Calculated properties

- BaO6PbSn2 (Amm2, orthorhombic), +2% biaxial strain in the (001) plane: DFT-PBE mean electron mass 0.21 electron masses
- O4Pb3Zn (P4mm, tetragonal), on the lattice of ZnSn3O4: DFT (LDA) mean electron mass 0.48 electron masses
- 3R-MoS2 (R3m), -0.5% biaxial strain in the (0001) plane: DFT-PBEsol mean electron mass 0.58 electron masses [measured: MoS2 (P63/mmc): electron mass = 0.85 m_e (approximate, electron-doped surface layer, density of order 1e13 cm-2, ARPES)]
- trigonal selenium (P3_121, trigonal), +1% biaxial strain in the (0001) plane: rVV10 mean electron mass 0.14 electron masses